Computed values

Compound  Symmetry  System  Method  E_form [eV]
Cd3SSeTe  Imm2  neutral Te-on-S antisite, 30-atom cell, from the pure elements  PBE  0.36
boron subphosphide (B6P)  No. 166  neutral boron vacancy defect (next to 6 B), 28-atom cell, P-rich  MACE-MPA-0 (machine-learned potential)  2.21